| Formula | Symmetry | Case | Method | Calculated Eg^dir [eV] |
|---|---|---|---|---|
| rhombohedral GeSb2SeTe3 | #160 | 2D sheet, 2 layers | r²SCAN | 0.155 |
| In2AlPAs2 | P3m1 | (11-20) surface, 8.4 Å film | PBEsol+D3 | 1.310 |